Computed values

compound & symmetry & system & method & remark & result \\
\hline
titanium tungsten phosphide TiWP$_{2}$ & P$\bar{3}$m1 & - & DFT-PBEsol & - & DOS near E$_{F}$ (about ±0.4 eV) 0.440 states/eV per atom \\
zirconium tin telluride Zr$_{3}$SnTe$_{8}$ & P6$_{3}$mc & neutral Sn$_\text{i}$, 24 atoms per supercell & DFT (r2SCAN) & - & DOS near E$_{F}$ (about ±0.4 eV) 0.282 states/eV per atom \\
Ti$_{3}$AsN & Cmcm & neutral V$_\text{As}$, 30 atoms per supercell & DFT (r2SCAN) & - & DOS near E$_{F}$ (about ±0.4 eV) 0.558 states/eV per atom \\
intermetallic MgPtAl$_{5}$ & P4/mmm & Pb$_\text{Al}$ (11-fold site), 1 in every 20 substituted & DFT-PBEsol & - & DOS near E$_{F}$ (about ±0.4 eV) 0.344 states/eV per atom \\
intermetallic Ba$_{4}$Ag$_{3}$Ga & Pmm2 & neutral V$_\text{Ag}$ (site 1 of 3), 32 atoms per supercell & r2SCAN+D4 & - & DOS near E$_{F}$ (about ±0.4 eV) 0.808 states/eV per atom \\
ZrTiTe4 & P2/m & - & DFT (LDA) & - & DOS near E$_{F}$ (about ±0.4 eV) 0.485 states/eV per atom \\
lead tin mercury telluride Pb$_{3}$Sn$_{2}$HgTe$_{6}$ & Pm & Ga$_\text{Pb}$ (site 2 of 3), 1 in every 6 substituted & hybrid DFT (HSE06) & - & DOS near E$_{F}$ (about ±0.4 eV) 0.235 states/eV per atom \\
intermetallic MnFe$_{6}$Co & I4/mmm & - & DFT-PBEsol & - & DOS near E$_{F}$ (about ±0.4 eV) 1.058 states/eV per atom; spin polarization near E$_{F}$ 32.24 %; maximum local spin moment 2.232 Bohr magnetons \\
La$_{4}$GeP$_{2}$Se & P2/m & neutral La$_\text{i}$, 32 atoms per supercell & r2SCAN+SOC & - & DOS near E$_{F}$ (about ±0.4 eV) 0.296 states/eV per atom \\
palladium nickel platinum germanide PdNi$_{5}$PtGe$_{4}$ & P3m1 & neutral Pt$_\text{Ge}$ (7-fold site), 33 atoms per supercell & r2SCAN+rVV10 & - & DOS near E$_{F}$ (about ±0.4 eV) 0.579 states/eV per atom \\
cesium manganese arsenide CsMnAs & P4/nmm & neutral Mn$_\text{As}$, 24 atoms per supercell & hybrid DFT (HSE06) & doubtful: this method may have relaxed the cell to another structure than the given one & DOS near E$_{F}$ (about ±0.4 eV) 0.251 states/eV per atom \\
L21 HfAu$_{2}$In & - & Sn$_\text{In}$, 1 in every 8 substituted & r2SCAN+rVV10 & - & DOS near E$_{F}$ (about ±0.4 eV) 0.325 states/eV per atom \\
intermetallic CrPt$_{2}$Pd & P4/mmm & - & hybrid DFT (HSE06) & - & DOS near E$_{F}$ (about ±0.4 eV) 0.702 states/eV per atom; spin polarization near E$_{F}$ 45.81 %; maximum local spin moment 3.541 Bohr magnetons \\
palladium nickel germanide PdNiGe & P4/nmm & - & DFT (r2SCAN) & - & DOS near E$_{F}$ (about ±0.4 eV) 0.219 states/eV per atom \\
strontium tin germanide Sr$_{2}$SnGe$_{2}$ & P4/mbm & neutral Ge$_\text{Sn}$, 30 atoms per supercell & DFT-PBEsol & doubtful: the cell's symmetry or starting geometry may have kept it from a lower structure & DOS near E$_{F}$ (about ±0.4 eV) 0.455 states/eV per atom \\
intermetallic UCo$_{3}$ & C2/m & Rh$_\text{Co}$ (site 1 of 3), 1 in every 27 substituted & rVV10 & - & DOS near E$_{F}$ (about ±0.4 eV) 1.658 states/eV per atom \\